Computed values

Compound	Symmetry	System	Theory	Remark	Specific surface energy [J m-2]
Pt₅Al	P4/mmm, No. 123	(110) surface, 9.8 Å thick film	mBEEF	doubtful: it includes the strain energy of another functional's geometry	1.88
ZrNbCGe	P3̄m1, No. 164	(112̄0) surface, 6.5 Å thick film	r²SCAN+rVV10	doubtful: it includes the strain energy of another functional's geometry	2.44
V₇Ru	I4/mmm, No. 139	(100) surface, 6.3 Å thick film	PBEsol	-	2.98
Co₃Si₂	P3̄m1, No. 164	(101̄1) surface, 8.0 Å thick film	PET-OMat-S (machine-learned potential)	-	2.02
AuIn2Sn2Sb	R-3m	(11-20) surface, 10.7 Å film	PET-OMAD-S (machine-learned potential)	-	0.34
CoPd₂	Immm, No. 71	(110) surface, 10.9 Å thick film	rMS-RPBEl	doubtful: it includes the strain energy of another functional's geometry	1.53
Ba₂Zn₂SiSn	P6̄m2, No. 187	(112̄0) surface, 9.0 Å thick film	PET-OMAD-S (machine-learned potential)	-	0.68
RbMgCrF₆	P312, No. 149	(112̄0) surface, 7.8 Å thick film	r²SCAN+rVV10	doubtful: it includes the strain energy of another functional's geometry	0.80
Ag₂Cu₇	R3̄, No. 148	(112̄0) surface, 9.1 Å thick film	r2SCAN	-	1.40
CsPbTlCl6	P312	(11-20) surface, 14.4 Å film	r2SCAN	-	0.10
Zr2AuAg	I4/mmm	(100) surface, 8.5 Å film	HSE06	doubtful: it includes the strain energy of another functional's geometry	1.49
K₂NbCl₂Br₄	C2/m, No. 12	(001) surface, 5.9 Å thick film	r2SCAN	-	0.08
NiAu₆Cu₅	Immm, No. 71	(001) surface, 6.0 Å thick film	HSE03	doubtful: it includes the strain energy of another functional's geometry	1.15
RbTlO	C2/m, No. 12	(010) surface, 11.0 Å thick film	SevenNet-l3i5 (machine-learned potential)	-	0.20
Ba₄CaAg	P4/mmm, No. 123	(110) surface, 5.8 Å thick film	PBEsol	-	0.38
Rb₂TiBr₄I₂	C2/m, No. 12	(010) surface, 7.5 Å thick film	HSE06	-	0.05